hafnium ruthenium titanium oxide (Hf₂RuTiO₈) in C222; PW91; density of states N(E) averaged over approximately EF ± 0.4 eV 0.297 states/eV per atom; spin polarization P close to the Fermi level -71.06 %; maximum site-projected spin moment 1.422 μB
Rh-Co-Cu-Ni compound RhCoCuNi in C2; AM05; density of states N(E) averaged over approximately EF ± 0.4 eV 1.333 states/eV per atom; spin polarization P close to the Fermi level -46.98 %; maximum site-projected spin moment 1.853 μB
Y2CuGa8 in P4/mmm; DFT-r2SCAN; density of states N(E) averaged over approximately EF ± 0.4 eV 0.350 states/eV per atom
cobalt disulphide in Pa3̄, FM state; DFT-PBEsol; density of states N(E) averaged over approximately EF ± 0.4 eV 0.576 states/eV per atom; spin polarization P close to the Fermi level 23.21 %; maximum site-projected spin moment 0.705 μB [experiment: CoS2 (pyrite type, Pa-3): ordered moment = 0.9 μB (for Co, neutron diffraction and NMR)]
ordered Fe₂As₀.₅P₀.₅ in P4mm, (001) plane strained biaxially by -1.2%; DFT-PBEsol; density of states N(E) averaged over approximately EF ± 0.4 eV 0.998 states/eV per atom; maximum site-projected spin moment 1.801 μB; mean in-plane stress σ∥ (positive = tensile) -3.194 GPa
SbVS₄ in P6̄m2, FM state; vdW-DF-cx; density of states N(E) averaged over approximately EF ± 0.4 eV 0.529 states/eV per atom; spin polarization P close to the Fermi level -16.52 %; maximum site-projected spin moment 0.753 μB
dicopper tin trisulfide in Cm, uniaxial strain ε = -1% along [100]; DFT-PBEsol; density of states N(E) averaged over approximately EF ± 0.4 eV 0.353 states/eV per atom; strain-induced change in total energy 0.356 meV per atom; applied uniaxial stress (σ > 0 for tension) -0.565 GPa
gallium vanadium telluride (GaVTe₄) in P2/m; PBE+D3(BJ); density of states N(E) averaged over approximately EF ± 0.4 eV 0.585 states/eV per atom; maximum site-projected spin moment 1.156 μB
tungsten cobalt phosphide (W₄CoP) in P4/mcc; DFT-PBE; density of states N(E) averaged over approximately EF ± 0.4 eV 0.506 states/eV per atom
Nb-W-Al compound NbWAl₁₀ in R3̄, uniaxial strain ε = -2% along [0001]; DFT-r2SCAN; density of states N(E) averaged over approximately EF ± 0.4 eV 0.186 states/eV per atom; strain-induced change in total energy 5.430 meV per atom; applied uniaxial stress (σ > 0 for tension) -5.658 GPa
tungsten rhenium selenide (W₃ReSe₈) in P6̄m2; DFT (LDA) (remark: doubtful: the average over energy may be far from the value at the Fermi level itself, and can even change the other way); density of states N(E) averaged over approximately EF ± 0.4 eV 0.248 states/eV per atom
Nb₈C₃N₅ in Amm2; AM05; density of states N(E) averaged over approximately EF ± 0.4 eV 0.423 states/eV per atom
YScTa₂Ga₄As₄ in C222, uniaxial strain ε = +1% along [100]; DFT-PBEsol; density of states N(E) averaged over approximately EF ± 0.4 eV 0.433 states/eV per atom; strain-induced change in total energy 1.071 meV per atom; applied uniaxial stress (σ > 0 for tension) 1.897 GPa
lead silicide (Pb₁₃Si₃) in P3m1; DFT-PBE; density of states N(E) averaged over approximately EF ± 0.4 eV 0.363 states/eV per atom
NaYIr5Ag5 in Cmm2; DFT-PBE; density of states N(E) averaged over approximately EF ± 0.4 eV 0.631 states/eV per atom
Co2SiO4 in Fd-3m, +1.6% biaxial strain in the (110) plane; DFT-PBEsol; density of states N(E) averaged over approximately EF ± 0.4 eV 0.559 states/eV per atom; spin polarization P close to the Fermi level -99.33 %; maximum site-projected spin moment 2.540 μB; strain-induced change in total energy 4.907 meV per atom; mean in-plane stress σ∥ (positive = tensile) 5.231 GPa [experiment: unstrained Co2SiO4 (olivine, Pnma): ordered moment = 3.86 μB (single crystal, for Co, 2.5 K, Co1 site (0,0,0), total moment, single-crystal neutron diffraction)]